Computed values

Within ωB97X-D3(BJ), the transition state of the gas-phase protolysis Ti(N(CH3)2)3Cp + HCOOH → Ti(N(CH3)2)3(HCOO) + CpH (on the S = 0 spin surface) is found to have a Ti-C distance (breaking bond) of 2.54 Å, a Ti-C Mayer bond order (breaking bond) of 0.71, a H-O distance (breaking bond) of 1.25 Å, a H-O Mayer bond order (breaking bond) of 0.44, a Ti-O distance (forming bond) of 2.12 Å and a Ti-O Mayer bond order (forming bond) of 0.39.